Simulation summary

Formula, Case, Theory, Result
third transition state in the aqueous cleavage of the Ge-Si bond of Ge(SiH3)(OH)2-SiH3 (a cluster model of SiGe) by water (helped by ethylenediamine), "3 further explicit waters, etchant at 1 mol/L, associative path; at this point: H transfer", B3LYP-D4/C-PCM, Ge–Si distance to the leaving group 4.105 Å; imaginary frequency magnitude 1106 cm-1
intermediate in the aqueous cleavage of the Ge-Si bond of Ge(SiH3)(OH)2-SiH3 (a cluster model of SiGe) by HO2⁻ (keeping its O-O bond), "3 further explicit waters, etchant at 1 mol/L, associative path; at this point: adduct", B3LYP-D4/C-PCM, Ge–Si distance to the leaving group 2.405 Å
solute Ge(OH)3-SiH3 in liquid H2O, "reactant, before attack at the bond written as a dash", B3LYP-D4/C-PCM, Ge–Si distance to the leaving group 2.400 Å
first transition state in the aqueous oxidation of the Ge-Si bond of Ge(SiH3)(OH)2-SiH3 (a cluster model of SiGe) by H2SO5, "3 further explicit waters, etchant at 1 mol/L, its parts already together, multistep oxidation; at this point: Ge-O forms and H transfer", B3LYP-D4/C-PCM, Ge–Si distance to the leaving group 2.406 Å; imaginary frequency magnitude 381 cm-1; bond-forming Ge–O distance 2.150 Å; angle θ between the incipient bond and the bond to the leaving group (LG) 90 deg
the intermediate in the aqueous cleavage of the Ge-Si bond of GeH2(SiH3)-SiH3 (a cluster model of SiGe) by OH⁻ with N(CH3)4⁺, "3 further explicit waters, etchant at 1 mol/L, its parts already together, direct path with no adduct; at this point: with the bond broken and a new group on the center", B3LYP-D4/C-PCM, "Ge–Si distance to the leaving group 4.255 Å; new Ge–O bond length 1.834 Å; ∠(new bond, bond to LG) 47 deg"
intermediate in the aqueous oxidation of the Ge-Si bond of Ge(SiH3)(OH)2-SiH3 (a cluster model of SiGe) by HO2⁻, "4 further explicit waters, etchant at 1 mol/L, multistep oxidation; at this point: with the bond whole", B3LYP-D4/C-PCM, Ge–Si distance to the leaving group 2.425 Å
second transition state in the aqueous oxidation of the Ge-Si bond of GeH3-SiH3 (a cluster model of SiGe) by HO2⁻, "3 further explicit waters, etchant at 1 mol/L, multistep oxidation; at this point: Ge-O forms, Ge-Si breaks, O-O breaks and H transfer", B3LYP-D4/C-PCM, Ge–Si distance to the leaving group 2.568 Å; imaginary frequency magnitude 355 cm-1; bond-forming Ge–O distance 2.673 Å; angle θ between the incipient bond and the bond to the leaving group (LG) 39 deg
second transition state in the aqueous oxidation of the Ge-Si bond of Ge(OSiH3)3-SiH3 (a cluster model of SiGe under its native oxide) by H2O2, "3 further explicit waters, etchant at 1 mol/L, multistep oxidation; at this point: Ge-Si breaks", B3LYP-D4/C-PCM, Ge–Si distance to the leaving group 2.657 Å; imaginary frequency magnitude 170 cm-1
the second transition state in the aqueous cleavage of the Ge-Si bond of Ge(SiH3)3-SiH3 (a cluster model of SiGe) by F⁻, "3 further explicit waters, etchant at 1 mol/L, direct path with no adduct; at this point: Ge-O forms and H transfer", B3LYP-D4/C-PCM, Ge–Si distance to the leaving group 4.190 Å; imaginary frequency magnitude 974 cm-1; bond-forming Ge–O distance 2.260 Å; angle θ between the incipient bond and the bond to the leaving group (LG) 46 deg
intermediate in the aqueous oxidation of the Ge-Si bond of Ge(GeH3)2(OH)-SiH3 (a cluster model of SiGe) by H2O2, "3 further explicit waters, etchant at 1 mol/L, multistep oxidation; at this point: with the bond whole", B3LYP-D4/C-PCM, Ge–Si distance to the leaving group 2.898 Å
the second transition state in the aqueous cleavage of the Ge-Si bond of Ge(OH)2F-SiH3 (a cluster model of SiGe) by F⁻, "3 further explicit waters, etchant at 1 mol/L, associative path; at this point: Ge-Si breaks", B3LYP-D4/C-PCM, Ge–Si distance to the leaving group 3.532 Å; imaginary frequency magnitude 114 cm-1
the third intermediate in the aqueous cleavage of the Ge-Si bond of Ge(SiH3)F2-SiH3 (a cluster model of SiGe) by F⁻, "3 further explicit waters, etchant at 1 mol/L, associative path; at this point: with the bond broken and a new group on the center", B3LYP-D4/C-PCM, "Ge–Si distance to the leaving group 4.275 Å; new Ge–O bond length 2.035 Å; ∠(new bond, bond to LG) 46 deg"
gaseous Ge(SiH3)3⁻, "singlet, anion of: tris(silyl)germanium", ωB97X-D3(BJ), Ge–Si interatomic distance (central atom to ligand) 2.383 Å; angle between two Ge–Si bonds 89 deg
first transition state in the aqueous cleavage of the Ge-Si bond of Ge(SiH3)(OH)2-SiH3 (a cluster model of SiGe) by water (helped by F⁻), "3 further explicit waters, etchant at 1 mol/L, associative path; at this point: Ge-O forms and 3 H transfers", B3LYP-D4/C-PCM, Ge–Si distance to the leaving group 2.399 Å; imaginary frequency magnitude 843 cm-1; bond-forming Ge–O distance 2.782 Å; angle θ between the incipient bond and the bond to the leaving group (LG) 74 deg
intermediate in the aqueous cleavage of the Ge-Si bond of Ge(OSiH3)3-SiH3 (a cluster model of SiGe under its native oxide) by F⁻, "3 further explicit waters, etchant at 1 mol/L, associative path; at this point: adduct", B3LYP-D4/C-PCM, "Ge–Si distance to the leaving group 2.381 Å; new Ge–F bond length 2.038 Å; ∠(new bond, bond to LG) 84 deg"
transition state 1 in the aqueous-phase Ge–Si scission of the SiGe model cluster GeH(OH)2-SiH3 by HF, "3 further explicit waters, etchant at 1 mol/L, associative path; at this point: Ge-F forms and 2 H transfers", B3LYP-D4/C-PCM, Ge–Si distance to the leaving group 2.384 Å; imaginary frequency magnitude 678 cm-1; bond-forming Ge–F distance 2.382 Å; angle θ between the incipient bond and the bond to the leaving group (LG) 75 deg